1. B2 SrS, under 4.5 GPa: DFT-PBEsol electron effective mass m* 0.30 m₀
2. ordered CdS0.5Se0.5 (P3m1), shear strain of +1.12% between the [11-20] and [1-100] directions: DFT-PBEsol electron effective mass m* 0.08 m₀
3. CO2 (P42/mnm): rVV10 electron effective mass m* 0.71 m₀
4. PdHgF6 (R-3): WC electron effective mass m* 2.29 m₀